Simulation summary

Crystal; Space group; Method; Remark; K/μ; Longitudinal speed of sound [km s⁻¹]; Transverse sound velocity [km s⁻¹]; Average speed of sound [km s⁻¹]; T_Debye [K]; κ_L,min [W/m·K]
trigonal Ru3Mo2V4; P-3m1; r²SCAN; metallic, and in good metals electrons carry most of the heat; 2.61; 6.49; 3.27; 3.66; 455; 1.3
monoclinic IrNi3Ge4; Pm; r²SCAN; metallic, and in good metals electrons carry most of the heat; 2.15; 5.14; 2.75; 3.08; 381; 1.0
tetragonal Au4AgY5; P4/mmm; r²SCAN; metallic, and in good metals electrons carry most of the heat; 2.66; 3.74; 1.87; 2.10; 219; 0.51
monoclinic PbCs4O4; P21/c; r2SCAN+rVV10; -; 3.03; 2.59; 1.24; 1.39; 140; 0.32
Zr2V2GeSi; P4mm; r²SCAN; metallic, and in good metals electrons carry most of the heat; 1.75; 6.29; 3.58; 3.98; 464; 1.1
orthorhombic CrSr2N3; Cmcm; r²SCAN; metallic, and in good metals electrons carry most of the heat; 2.13; 5.90; 3.17; 3.54; 416; 1.1
RuOF2; Immm; r2SCAN+rVV10; -; 1.62; 5.38; 3.13; 3.47; 453; 1.2
monoclinic PtCuAgO4; C2/m; r²SCAN; -; 3.92; 4.76; 2.08; 2.35; 305; 0.95
Ni5Ir2Zn; Fmm2; r²SCAN; metallic, and in good metals electrons carry most of the heat; 2.76; 5.12; 2.53; 2.84; 371; 1.1
sillenite TiBi12O20; -; r²SCAN; -; 1.93; 3.40; 1.88; 2.10; 247; 0.62
hexagonal Al3RhY2; P63/mmc; r²SCAN; metallic, and in good metals electrons carry most of the heat; 1.56; 6.02; 3.54; 3.92; 436; 1.0
orthorhombic Sc3Se; Cmcm; r²SCAN; metallic, and in good metals electrons carry most of the heat; 1.53; 5.71; 3.38; 3.74; 402; 0.90
tetragonal Au4Ag4Pd; I4/mmm; r²SCAN; metallic, and in good metals electrons carry most of the heat; 4.40; 3.46; 1.45; 1.64; 189; 0.53
orthorhombic In9Mg2Ca3; Immm; r²SCAN; metallic, and in good metals electrons carry most of the heat; 2.45; 3.53; 1.81; 2.03; 204; 0.45
tetragonal BeCd4S5; I-4; r²SCAN; -; 2.86; 4.63; 2.26; 2.54; 267; 0.64
cubic VTl3Se4; I-43m; r2SCAN+rVV10; -; 3.14; 2.37; 1.12; 1.26; 122; 0.27
tetragonal SnNi6Cr; P4/mmm; r²SCAN; metallic, and in good metals electrons carry most of the heat; 2.20; 5.76; 3.06; 3.42; 448; 1.3
hexagonal V3BiAg2S6; P-62m; r²SCAN; metallic, and in good metals electrons carry most of the heat; 1.81; 4.44; 2.50; 2.78; 315; 0.76
monoclinic Ta2MnCa2O8; C2/c; r2SCAN+U; -; 2.69; 5.28; 2.63; 2.96; 378; 1.1
Ba2SrAg3; P4/mmm; r²SCAN; metallic, and in good metals electrons carry most of the heat; 2.14; 2.75; 1.48; 1.65; 154; 0.31
orthorhombic HgK2S2; Pbcm; r2SCAN+rVV10; -; 2.06; 2.94; 1.60; 1.78; 171; 0.36
trigonal Sn2AuPd3La2; P3m1; r²SCAN; metallic, and in good metals electrons carry most of the heat; 2.89; 3.61; 1.75; 1.97; 208; 0.50
monoclinic YLuSi2O7; C2; r²SCAN; -; 2.31; 6.87; 3.60; 4.03; 513; 1.4
orthorhombic MnCaOS; Cmc21; r²SCAN; -; 2.19; 5.99; 3.19; 3.56; 404; 1.0